Simulation summary

When an O atom (bonded to 3 In and 1 Ga; 2.70 Å from the defect) at an O vacancy (charge +2; the missing O was bonded to 3 In; nearest metals In at 2.2 Å, In at 2.3 Å, In at 2.6 Å, Ga at 3.3 Å and Zn at 3.7 Å) in InGaZnO4 in a low-density amorphous state at 4.75 g/cm³ is calculated with LAK on r²SCAN geometries (remark: such values missed their lab check; a learned potential made the glass; includes a lasting rearrangement of the glass), the ¹⁷O quadrupole coupling C_Q (eQV_zz/h) is -1.87 MHz.